Calculations on TaMo3 (Cmmm) with LAK yield a volume of 16.9 Å³/atom.
Calculations on cubic perovskite PZO with PW91 yield a calculated smallest direct gap of 2.459 eV.
Calculations on ReSTe (P-3m1, No. 164) with rev-vdW-DF2 yield a density of states within about 0.2 eV of the Fermi level of 0.727 states/eV per atom.
With PBEsol, we obtain for a freestanding sheet of BrINi a largest spin moment on one atom of 1.251 μB.
With PBEsol+SOC, we obtain for potassium tetrafluoroaluminate (I-4m2, No. 119) a calculated band gap of 6.33 eV.
With GLLB-SC, we obtain for Cs2PbSnBr6 (P4/mmm) a calculated band gap of 2.05 eV.
Calculations on spinel zinc indate (Fd-3m, No. 227) with PBEsol yield a formation energy of -1.60 eV/atom.
Calculations on Mo2S7SeW2 (Pm, No. 6) (-2.4% (001) biaxial strain) with r²SCAN+D3(BJ) yield a volume of 17.6 Å³/atom.
With WC, we obtain for O6SnSr2Ti (Fm-3m, No. 225) a calculated smallest direct gap of 3.131 eV.
With PBE+U, we obtain for CdEuZn10 (I41/amd, No. 141) a formation energy of -0.19 eV/atom.
With LDA, we obtain for B2 MgSc (uniaxial strain ε = +1% along [110]) a calculated band gap of 0.00 eV.
With PBEsol, we obtain for HfO6RuSr2 (I4/m, No. 87) (+1% (100) biaxial strain) a lattice constant c of 8.120 Å, a density of 7.135 g/cm³, a mean distance to the nearest neighbour of 2.116 Å, a shortest distance from Hf to its first shell of neighbours of 2.046 Å, a longest distance from Hf to its first shell of neighbours of 2.063 Å and a strain normal to the (100) plane of -0.857 %.
Calculations on Mo3ReS4Se4 (P3m1, No. 156) (-2.25% (0001) biaxial strain) with PBE+D3(BJ) yield a lattice constant a of 3.157 Å, a lattice constant c of 24.78 Å, a density of 7.130 g/cm³, a mean distance to the nearest neighbour of 2.442 Å, a shortest distance from Se to its first shell of neighbours of 2.506 Å and a longest distance from Se to its first shell of neighbours of 2.513 Å.
Calculations on ordered Sn0.1Ge0.9 (Imm2, No. 44) with GFN1-xTB (tight binding) yield a volume of 25.0 Å³/atom.
Calculations on Ag2GaInTe4 (Fmm2, No. 42) (uniaxial strain ε = +2.4% along [010]) with LDA yield a lattice constant a of 8.775 Å, a lattice constant b of 9.016 Å, a lattice constant c of 12.41 Å, a density of 6.159 g/cm³, a mean distance to the nearest neighbour of 2.674 Å and a shortest distance from In to its first shell of neighbours of 2.812 Å.
Calculations on Al11Ni2TaTi2 (P4mm, No. 99) with PBE yield a formation energy of -0.35 eV/atom.
Calculations on AlIr (Pm-3m, No. 221) (cell parameters taken from FeAl) with PBE yield a calculated band gap of 0.00 eV.
Calculations on O9Pb2SrZr3 (P4/mmm, No. 123) with LAK (remark: doubtful: it includes the strain energy of another functional's geometry) yield a formation energy of -3.06 eV/atom.
Calculations on GeSc4Te7 (P-3m1, No. 164) with LDA yield a mean electron effective mass of 0.59 m_e.
With PET-OMat-S (machine-learned potential), we obtain for CN3Ti4 (C2/m, No. 12) (ε_biax = +2.4% in the (001) plane, all other strains zero) an energy relative to the unstrained cell of 20.72 meV/atom and a mean in-plane stress, positive in tension of 13.47 GPa.
Calculations on BrCsITl (P4/mmm, No. 123) with PBE+rVV10L yield a mean electron effective mass of 0.48 m_e.
With PBEsol, we obtain for Ge2HfNi (Pmn21, No. 31) (uniaxial strain ε = -1.2% along [001]) a lattice constant a of 3.885 Å, a lattice constant b of 5.993 Å, a lattice constant c of 5.336 Å, a density of 10.22 g/cm³, a mean distance to the nearest neighbour of 2.462 Å and a shortest distance from Hf to its first shell of neighbours of 2.651 Å.
With PET-OMat-S (machine-learned potential), we obtain for Cu3TaAs2I2 (Cc) a volume of 25.4 Å³/atom.
With PBEsol, we obtain for AlIn3N6Sc2 (Amm2, No. 38) (uniaxial strain ε = +1.5% along [010]) a mean electron effective mass of 0.18 m_e.
Calculations on WPt (Pmma) with EAM (force field) (remark: without LO-TO splitting) yield a highest zone-center phonon frequency of 150 cm-1.
Calculations on CPbSiSn (Cm, No. 8) with r²SCAN yield a density of states within about 0.4 eV of the Fermi level of 0.314 states/eV per atom.
With PBE, we obtain for In4LaNi2 (Pnma, No. 62) a volume of 21.1 Å³/atom.
Calculations on rock-salt indium nitride with PBE yield a density of states within about 0.2 eV of the Fermi level of 0.016 states/eV per atom, a shear modulus (Hill average) of 93.13 GPa, a Young's modulus (Hill average) of 233.9 GPa, an elastic constant C11 of 249.9 GPa, an elastic constant C12 of 114.7 GPa and an elastic constant C44 of 115.4 GPa.
Calculations on Ca2HP (P-6m2, No. 187) (at 6 GPa) with GW (G₀W₀@PBE) yield a calculated band gap of 2.68 eV.
With GFN1-xTB (tight binding), we obtain for ordered Si0.1Ge0.9 (Imm2, No. 44) an elastic Debye temperature of 312.6 K.
With LDA, we obtain for CGe5Si2 (P3m1, No. 156) a density of states within about 0.2 eV of the Fermi level of 0.079 states/eV per atom.
With PBEsol, we obtain for Al4AsN2Sb (P-42m, No. 111) a volume of 16.6 Å³/atom.